Zr6Ge5 in Ibam was studied in r2SCAN, where its average volume per atom equals 19.3 Å³/atom.
Within PBEsol, Sr2MgOsSi2 in P4/nmm (elements: metals) is found to have a formation energy of the most stable exchange antisite pair of 1.99 eV.
Within r2SCAN+rVV10, Hg5Cd12SnSe6S12 in Cm is found to have an average volume per atom of 26.6 Å³/atom.
Within r2SCAN, SrMg2Ge2 in I4/mmm is found to have an enthalpy of formation of -0.53 eV/atom.
Zn(HF)F2·H2O in Cmc2_1 was studied in HSE06+D3, where its calculated E_gap equals 6.75 eV.
Within r2SCAN, the (11-20) LaNi2Rh3 surface in P6/mmm (spin polarisation off) is found to have a specific surface energy of 2.04 J/m².
SrCaBN2F in R3m was studied in r2SCAN+U ΔSCF, scaled to measurement (remark: in a strongly distorted host), where its estimated lowest 4f→5d absorption energy of Ce³⁺ equals 2.99 eV.
Within HSE06, Ti7Sn3O20 in Cmmm is found to have a calculated smallest valence-to-conduction band separation at the same k-point of 3.35 eV, a calculated E_g^SOC of 3.36 eV, a ρ of 5.18 g/cc and a formation energy ΔE_cp relative to the most competing phases of 49 meV per atom.
The (001) surface of LaTiN2 in Pmmn was studied in r2SCAN, where its WF equals 2.17 eV.
the (0001) MgSi4C4O surface in R3m was studied in r2SCAN+rVV10 (remark: may be polar), where its specific surface energy equals 2.73 J/m².
Within r2SCAN, BiCuMo3O12 in P2_1/c is found to have a largest atomic magnetic moment of 1.08 Bohr magnetons, a μ_0M of 0.00 T and an energy gain of the FM state over the most stable alternative spin configuration of -2 meV per magnetic atom.
Within r2SCAN, SrLaAlGeO6 in R3 is found to have a ρ of 6.39 g/cc, a formation energy ΔE_cp relative to the most competing phases of 26 meV per atom and an atomisation energy per atom of 6.05 eV/atom.
Within r2SCAN, CrTa6O16 in Pm is found to have an enthalpy of formation of -2.95 eV/atom.
TiTa2Au2C2 in R-3m was studied in r2SCAN, where its ρ equals 14.02 g/cc, its formation energy ΔE_cp relative to the most competing phases equals 17 meV per atom, its atomisation energy per atom equals 6.67 eV/atom and its electronic density of states at the Fermi level N(E_F) equals 0.34 per eV per atom.
Within r2SCAN+rVV10, Cr2HfO8 in Cmcm is found to have a ρ of 3.95 g/cc, a formation energy ΔE_cp relative to the most competing phases of 140 meV per atom and an atomisation energy per atom of 5.51 eV/atom.
Tm2CrO6 in C2/c was studied in r2SCAN, where its bulk modulus equals 135 GPa.